Calculated properties

formula & symmetry & case & functional & density of states within about 0.4 eV of the Fermi energy [states/eV per atom] \\
\hline
W2MoN3 & Amm2 & under +1% of biaxial strain in the (001) plane ({10-10} on the underlying hexagonal axes) & LDA & 0.539 \\